Computed values

- zincite (zinc oxide), point defect Ta_Zn: r2SCAN nearest-neighbor Ta-O distance (charge state +3) 1.87 Å, Ta off-site displacement, q = +3 0.05 Å
- reaction ScH₃(g) → ScH₂(g) + H(g): ωB97M-V//ωB97X-D3(BJ) (remark: not checked against measurements) BDE(0 K) 2.99 eV
- gas-phase dissociation W(tBu)Cl5⁺ (rearranged) → WCl5⁺ + tBu: ωB97M-V//ωB97X-D3(BJ) (remark: not checked against measurements) dissociation energy (T = 0 K) 2.69 eV
- a-SiCN:H (21 at.% H, Si₄₆N₃₂C₂₆H₂₈), one NO molecule, most stable site in a single supercell, center 2.41 Å from the nearest unperturbed host atom, shortest guest–host distance d(O–H) = 2.35 Å: r²SCAN on r²SCAN+rVV10 geometries (remark: not checked against measurements; the glass is a bond-switching model; the search can miss sites where the gas takes an electron or reacts; for the intact gas, which may also react with the glass) insertion energy (from the gas phase, negative when bound) -0.11 eV
- dimer-reconstructed Si(100)-(2×1) surface with each dimer atom capped by one H, etch step (*Ge)2(*SiH)SiH + H(g) → (*Ge)(*SiH)SiH2 + *Ge• (H• breaking the Si-Ge back bond, from the Si side; Ge in place of two of the site's Si neighbours), lateral cell area of 1.18 nm²: r²SCAN+rVV10 product-state length of the new Si-H bond 1.50 Å
- Pt (platinum) (Fm-3m, #225), free-standing 1.13 nm thick (111) film, 5-layer slab: PBEsol (remark: this method missed its lab check on elements' work functions) workfunction ϕ 5.81 eV
- single rhodium adatom on a bare NiAl(110) surface: transition-state theory on r²SCAN+rVV10 (remark: this method missed its lab check on barriers) rate constant k_hop(25 °C) per path, easiest direction 18000 s⁻¹, rate constant k_hop(100 °C) per path, easiest direction 820000 s⁻¹, rate constant k_hop(250 °C) per path, easiest direction 6.3e+07 s⁻¹, rate constant k_hop(400 °C) per path, easiest direction 6.9e+08 s⁻¹
- cleavage of the Mo(O₂CH)–O₂CH bond in gas-phase Mo(O₂CH)₂: CCSD(T)//ωB97X-D3(BJ) (remark: not checked against measurements) BDE(0 K) 5.68 eV
- eighth transition state in the aqueous cleavage of the Si-N bond of Si(NH2)2(OH)-NHSiH3 (a cluster model of silicon nitride) by water (helped by H3PO4), 3 further explicit waters, etchant at 1 mol/L, associative path; at this point: Si-N breaks: ωB97M-V/SMD//B3LYP-D4 WBI(Si–N_leaving) 0.19, IAO net charge q(Si) of the central atom 1.82 e, net atomic charge of the leaving N from IAO population analysis -0.98 e
- gaseous Cr(OH)⁻, quintet, anion of: hydroxochromium: ωB97M-V//ωB97X-D3(BJ) septet electronic energy relative to the quintet 0.42 eV
- amorphous multicomponent oxide with In, Ga and Zn cations in a mole ratio of 3:1:2, O atom (bonded to 3 In and 1 Zn; 2.53 Å from the defect) at interstitial H (charge -1; as a hydroxyl; nearest metals In at 2.6 Å, In at 2.7 Å, In at 3.0 Å, In at 3.0 Å and In at 3.1 Å): LAK on r²SCAN geometries (remark: such values missed their lab check; a learned potential made the glass; the structure isn't a minimum in HSE06; it may ionize in a larger cell; metals trap two of the electrons, and in HSE06 such forms are almost never as stable as charge +1; includes a lasting rearrangement of the glass) nuclear quadrupole coupling constant C_Q of ¹⁷O -1.35 MHz
- amorphous HfO₂ with 6.7 OH groups/nm², Cl atom (in Cl4MoO; bonded to Mo; one of 3 alike) of reacted MoOCl4 (split into Cl3MoO (on O) and Cl (on Hf)), adsorbate coverage of 0.84 per nm²: r²SCAN ΔSCF on r²SCAN+rVV10 geometries (remark: not checked against measurements; one small patch, and a learned potential made the glass; other products may be lower; less sure, as electrons probably drifted into a level that the hole pulls down) Cl 2p3/2 core-level shift with respect to Mo-bound Cl in gaseous MoOCl₄ -2.82 eV, final-state contribution to the Cl 2p3/2 core-level shift relative to Cl bonded to Mo in gas-phase MoOCl₄ -0.94 eV
- Si in place of Zr at the 180° domain wall on (100) in polar orthorhombic (Pca21) ZrO2, with the tetragonal pattern reversed and the polar layers in register, charge 0, defect at (0, 0, 0) of the non-polar parent's cell, one defect per 51 Å² of wall, wall moving with oxygen crossing the cation plane: r²SCAN+rVV10 (remark: not checked against measurements) domain-wall motion barrier without the defect, for the same wall area 0.077 eV
- quartz (silica) (P3₂21, #154), N_O–Hᵢ center, charge +1, C1 symmetry, local vibrational mode: the only one, mainly a stretch of N-H: r2SCAN change in harmonic wavenumber upon deuteration at the defect's H site -896.1 cm⁻¹, harmonic isotopic frequency ratio ω_H/ω_D (D substituted for the H atom of the defect) 1.368, harmonic ¹⁴N → ¹⁵N isotope shift for the defect N atom -7.3 cm⁻¹
- Mo in place of one Co atom 3.0 Å below the Co/Si-terminated CoSi(100) surface: rev-vdW-DF2 (remark: this method missed its lab check on pure metals) energy change on moving the impurity to this site from an equivalent site 4.3 Å below the surface -0.22 eV
- clean alpha-Al₂O₃ (0001), ordered monolayer of the sulfonic acid C12H26O3S (R-SO3H → RSO3* + H*, R = dodecyl, H* on a surface anion): BEEF-vdW on rev-vdW-DF2 geometries (remark: this kind of calculation missed its lab check) most stable coverage by energy per molecule (among 2.56, 3.41 and 5.11) 3.41 molecules/nm²
- bare TiN(100) slab, reaction Mo(cht)(CO)3 → Mo(cht)(CO)2* + CO* (Mo(cht)(CO)3 = tricarbonyl(cycloheptatriene)molybdenum) at a full inhibitor layer of butanethiol (bound by BuSH → C4H9S* + ½ H2; 5.6 per nm²), less one molecule per cell,, in-plane cell area 1.78 nm², pressure of the gas 10 Pa: transition-state theory on optB88-vdW//r²SCAN+rVV10 (remark: not checked against measurements; from a constrained structure, not a true saddle; the reference layer relaxed to a lower form; with estimated vibrations) common logarithm of the forward reaction rate coefficient (per second, from the adsorbed state) at 250 °C -30.1
- reaction Ti(CH3NCH2)(N(CH3)2)2(Cp)* → Ti(N(CH3)2)2(Cp)* + CH3NCH2* on Si-terminated C54-TiSi2(111): RPBE//rev-vdW-DF2 intrinsic activation energy of the surface step, from the adsorbed reactant 1.88 eV
- Ti at the coincidence interface of Ru(0001) with Ta-terminated WC-type TaN(0001), most stable site, one solute atom per 1.01 nm², matched at 16:13 surface cells, rotated by 13.9°, TaN strained by 2.2% and 2.2%: r2SCAN (remark: an idealized interface, with no sites tried inside the TaN) smallest Ti-Ru spacing around the Ti solute 2.60 Å, net Bader charge of the Ti solute 1.46 e, on-site moment of the Ti solute by Hirshfeld population analysis 0.00 μ_B, Voronoi cell volume of the Ti solute 13.9 Å3
- 4H-silicon carbide, point defect Nb_C, polytype 4H, C k-site, charge state +2, 1 unpaired e⁻, Nb relaxed off-site, carrier scattering excluded, direction-averaged: r²SCAN + T-matrix and Boltzmann transport (remark: this method missed its lab check on dopants that give free carriers; the defect's scattering is probably a little low; leaves out scattering by the defect's spin or reorientation; rough, as it's largely extrapolated to long waves) phonon heat conductivity for 1 × 10²¹ defects per cubic centimeter at room temperature 50.2 W/m-K
- amorphous multicomponent oxide with In, Ga and Zn cations in a mole ratio of 1:3:6, Ga atom (bonded to 4 O; 3.81 Å from the defect) at an O vacancy (charge 0; the missing O was bonded to 1 Ga and 3 Zn; nearest metals Zn at 1.5 Å, Ga at 1.5 Å, Zn at 2.0 Å, Zn at 2.3 Å and Zn at 3.4 Å): LAK on r²SCAN geometries (remark: such values missed their lab check; a learned potential made the glass) C_Q (e²qQ/h) of ⁷¹Ga 16.3 MHz
- oxygen-vacancy–chlorine complex near the interface of an amorphous HfO₂ film on amorphous In₂O₃, 1.3 angstroms inside the In₂O₃ (amorphous) from interface 1: r2SCAN (remark: one site in one model; shallow levels aren't counted) charge state stable throughout the band gap of amorphous In₂O₃ 1 e
- melt-quenched amorphous InGaZnO₄ (quench rate 3 K/ps), In atom (bonded to 5 O; 3.86 Å from the defect) at interstitial H (charge +1; as a hydroxyl; nearest metals Zn at 2.4 Å, Zn at 2.5 Å, In at 2.6 Å, In at 2.8 Å and Ga at 3.3 Å): LAK on r²SCAN geometries (remark: such values missed their lab check, which had only other elements; a learned potential made the glass) ¹¹⁵In NMR quadrupolar coupling parameter C_Q -301 MHz
- originally adsorbate-free (101) facet of anatase TiO₂ after an uptake of 7.8 HBr per nm², removal of one surface atom as H2O(g), lateral cell area of 1.16 nm²: r²SCAN+rVV10 (remark: not checked against measurements; a rebuilt layer, which a real surface needn't reach; an upper bound) removal energy at the easiest site found, with any ligands taken from the surface 0.76 eV
- a free-standing (011) film of 4 cation layers cut from polar orthorhombic (Pca21) ZrO2, polar axis c, with 1 × (F⁻ added on the positive face and O replaced by F on the negative face) per 38 Å² cell: r²SCAN+rVV10 (remark: not checked against measurements) average bond length in cation layer 1 from the positive polar surface 2.084 Å, average bond length in cation layer 2 from the positive polar surface 2.139 Å, average bond length in cation layer 3 from the positive polar surface 2.144 Å, average bond length in cation layer 4 from the positive polar surface 2.084 Å
- amorphous multicomponent oxide with In, Ga and Zn cations in a mole ratio of 1:2:1, O atom (neighbours Ga at 1.81 Å (which has 4 O), Ga at 1.82 Å (4 O), Zn at 1.98 Å (4 O)), undefected host, quenched structure no. 4, broadening width 1 eV, energies corrected to reproduce the experimental peak in ZnO: r²SCAN with half a core hole (remark: not checked against measurements; a learned potential made the glass) X-ray absorption cross-section σ at O K-edge peak 1 of 2 1.54 Mb, O K-edge XANES peak height (absolute cross section, 2nd of 2 peaks) 0.86 Mb
- Si–C bond cleavage in the SiC or SiCO cluster model Si(CH₂SiH₃)₂F-CH₂SiH₃ by HF in aqueous solution, 3 additional explicit H₂O, etchant at 1 mol L⁻¹, associative reaction path: r²SCAN-D4/SMD//B3LYP-D4 (remark: this method missed its lab check; in ωB97M-V/SMD it lies below a neighboring minimum, so is no barrier from that side) free energy of TS1 with respect to the isolated reactants at 25 °C (Si–F formation with 2 H transfers) 52.3 kJ mol⁻¹
- AuCu3-type In₃Sc (Pm-3m, #221), r2SCAN-relaxed structure: LAK ρ₀λ product (constant mean free path approximation) 12.0 ×10⁻¹⁶ Ω m²
- gas-phase reaction MoCl5 + Si(OCH3)(OSiH3)3 → Mo(OSi(OSiH3)3)Cl4 + CH3Cl, second reactant: a molecular model of a methoxy group; surface modeled: silica: PW6B95-D3(BJ)//ωB97X-D3(BJ) (remark: not checked against measurements) enthalpy of activation at 298 K (doublet pathway, from separated reactants) 132.5 kJ mol⁻¹
- Hf₀.₅Zr₀.₅O₂ (Pca2₁), (111) film under +1% biaxial strain, one quasirandom Hf₁₆Zr₁₆O₆₄ supercell, lowest of the unconstrained polarization-reversal paths found, 32 f.u. reversed: r²SCAN+rVV10 (remark: not checked against measurements) energy barrier for polarization reversal 55.5 meV per formula unit
- In-Ga-O in the amorphous phase (In:Ga at. ratio 1:5), In atom (neighbours O at 2.09, 2.15, 2.33 and 2.44 Å; nearest metal Ga at 2.85 Å; 3.11 Å from the defect) with the most spin in its sphere at an O vacancy holding one H (charge 0; as H on metal; the missing O was bonded to 3 Ga; nearest metals Ga at 1.7 Å, Ga at 1.9 Å, Ga at 2.2 Å, In at 3.1 Å and Ga at 3.4 Å): r2SCAN (remark: not checked against measurements; a learned potential made the glass; this method's Ga and In couplings were 30 to 70% too small in two measured radicals; the isotropic part lacks core polarization; this form is never the stable one in HSE06) isotropic hyperfine parameter a for In-115 6465 MHz, principal ¹¹⁵In hyperfine coupling constant of least magnitude 6391 MHz, intermediate-magnitude principal value of the ¹¹⁵In hyperfine tensor 6393 MHz, ¹¹⁵In hyperfine interaction along the principal axis of strongest coupling 6611 MHz
- the first transition state in the aqueous cleavage of the Sb-O bond of Sb(OH)2-OSb(OH)2 (a cluster model of the native oxide of a III-V compound of Sb) by H3PO4, 3 further explicit waters, etchant at 1 mol/L, associative path; at this point: Sb-O forms and H transfer: ωB97M-V/SMD//B3LYP-D4 WBI(Sb–O_leaving) 0.58, IAO net charge q(Sb) of the central atom 1.63 e, net atomic charge of the leaving O from IAO population analysis -0.88 e, Wiberg bond order of the Sb–O bond being formed 0.15